First-principles data

crystal & space group & system & functional & bulk modulus B$_0$ [GPa] \\
\hline
SrCaCo2N2 & Pmmm & - & r²SCAN & 97 \\
ScHfCo$_4$ & F$\bar{4}$3m & NM calculation & r²SCAN & 197 \\